SiMe(OMe)3 adsorbed on hydroxylated α-Al2O3(0001), with 15.3 bridging OH per nm² (associative (non-dissociative) adsorption at 0.73 nm⁻²) was studied in HSE06-D3//r2SCAN+rVV10 (remark: not checked against measurements), where its adsorption energy E_ads (negative = exothermic) equals -0.94 eV.